Within DFT-PBE, ordered Sn0.125Si0.375Ge0.5 (space group R3m) is found to have a theoretical energy gap of 0.00 eV.
TiWNb2Co8 (space group P3m1) was studied in DFT-PBEsol (remark: doubtful), where its magnetic moment equals 0.13 μB/atom.